First-principles data

As-for-Ga substitution near the interface of pseudomorphic In0.5Ga0.5As on InP(001), 8.1 Å from interface 1 on the In0.5Ga0.5As side, site with 4 As neighbors by HSE06 (remark: one site in one model; this method missed its lab check) -> trap energy ET − Ev in In0.5Ga0.5As band-edge reference, vertical transition +2 → +1 0.34 eV, ionic relaxation energy in charge state +1 after a vertical transition from charge state +2 0.17 eV, trap energy ET − Ev in In0.5Ga0.5As band-edge reference, vertical transition +1 → +2 0.01 eV, ionic relaxation energy in charge state +2 after a vertical transition from charge state +1 0.16 eV, offset ΔQ of the potential energy minima in the configuration coordinate diagram, +2/+1 2.1 amu^½ Å